First-principles data

compound & symmetry & method & electron effective mass [m_0] \\
\hline
NiNa$_2$Cl$_5$ & #11 & r²SCAN+U+rVV10 & 2.60 \\